Simulation summary

formula & space group & system & method & remark & highest Γ-point phonon frequency [1/cm] \\
\hline
Ga4AlSb5 & R3m & - & PBEsol & without LO-TO splitting & 320 \\
orthorhombic ordered Ga$_{0.8}$Al$_{0.2}$Sb$_{0.6}$As$_{0.4}$ & Imm2, #44 & - & PBEsol & without LO-TO splitting & 319 \\
tetragonal YZn$_2$Ge & P4/mmm, #123 & - & LDA & without LO-TO splitting & 242 \\
monoclinic Pb$_6$S$_5$Se & C2/m, #12 & - & PBEsol & without LO-TO splitting & 220 \\
trigonal CsK$_2$Cl$_3$ & P$\bar{3}$m1, #164 & - & PET-MAD-S 1.6+D3(BJ) (machine-learned potential) & without LO-TO splitting & 182 \\
trigonal ZrNiCuAl & P$\bar{3}$m1, #164 & - & HSE06 & without LO-TO splitting & 333 \\
monoclinic InGa$_2$BSb$_3$P & Cm, #8 & +2% equibiaxial strain in (010), other strain components zero & PBEsol & without LO-TO splitting & 561 \\
orthorhombic silicon ditelluride & Ibam, #72 & -1.5% (001) biaxial strain & rVV10 & without LO-TO splitting & 379 \\
monoclinic CaPN & P2$_1$/m, #11 & - & PET-OMAD-S (machine-learned potential) & without LO-TO splitting & 960 \\
tetragonal CuIn$_3$Sb$_2$Te$_2$ & P$\bar{4}$m2, #115 & -3% uniaxial strain parallel to [100] & PET-OMAD-S (machine-learned potential) & without LO-TO splitting & 186 \\
InGa4P5 & Imm2 & - & PBEsol & without LO-TO splitting & 377 \\
monoclinic Sc$_6$Sn$_2$SiTe$_3$ & C2/m, #12 & under 1 GPa pressure & r²SCAN & without LO-TO splitting & 300 \\